DFT results

Calculations on corundum-type dirhodium trioxide with DFT (r2SCAN) yield a mean Rh on-site force constant of 466 N/m and a mean O on-site force constant of 266 N/m. With DFT (r2SCAN), we obtain for BiAl2S4 (space group P4/nnc) (at 300 K) a percentage ratio of third-order to harmonic forces under classical thermal sampling of 17, a percentage share of four-phonon interactions in the scattering of heat-conducting phonons of 7 and a percentage contribution of tunneling to thermal conductivity of 5. Calculations on holes in the valence band of Cs<sub>3</sub>CdCl<sub>5</sub> (space group I4/mcm) with r2SCAN+SOC (remark: The holes are so heavy that they may hop rather than move in bands, which the calculation assumes) yield a S (600 K, doping 1e+18 cm⁻³) of 786 μV/K, a S (600 K, doping 1e+19 cm⁻³) of 587 μV/K, a S (600 K, doping 1e+20 cm⁻³) of 388 μV/K and a S (600 K, doping 1e+21 cm⁻³) of 184 μV/K. With DFT (r2SCAN), we obtain for BiRhO<sub>3</sub> (space group R3c) (300 K) a lattice heat conductivity of 9.9 W m-1 K-1, a lattice thermal conductivity without isotope scattering of 9.9 W m-1 K-1, a phonon thermal conductivity for a grain size of 100 nm of 5.3 W m-1 K-1, a lattice thermal diffusivity of 3.7 mm²/s, a constant-volume heat capacity of 2.69 MJ/(m³ K) and a heat-capacity-weighted anharmonic linewidth-to-frequency ratio in percent of 2.0. Calculations on LiGeBO<sub>4</sub> (space group I-4) with DFT (r2SCAN) (remark: without LO-TO splitting) yield a highest optical phonon frequency at Γ of 924 cm⁻¹. With r2SCAN and PBEsol+U, we obtain for Cr4SiSe8 (space group F-43m) a vibrational frequency with the highest IR intensity of 362 cm⁻¹, an intensity of the strongest IR band of 1234 km/mol, a ΣI_IR of 2587 km/mol and a highest polar LO phonon frequency of 370 cm⁻¹. With r2SCAN and r2SCAN+rVV10, we obtain for Ba<sub>4</sub>Ga<sub>4</sub>SnSe<sub>12</sub> (space group P-42<sub>1</sub>c) a highest polar LO phonon frequency of 286 cm⁻¹. Calculations on conduction electrons in YAsS (space group Pnma) with r2SCAN+SOC (remark: The undoped crystal's own electrons and holes change the coefficient by 10 μV/K or more up to 10¹⁹ per cm³ at 300 K, up to 10²⁰ at 600 K and up to 10²⁰ at 900 K, and the second set's often at heavier doping and lower temperature too. Those values hang on the gap, and on giving electrons and holes the same relaxation time. r2SCAN usually makes a gap too narrow. HSE06 gives these bands a gap of 0.09 eV) yield a peak thermoelectric power factor per relaxation time at 300 K of 46 ×10¹⁰ W/(m K² s), a peak thermoelectric power factor per relaxation time at 600 K of 75 ×10¹⁰ W/(m K² s) and a peak thermoelectric power factor per relaxation time at 900 K of 110 ×10¹⁰ W/(m K² s).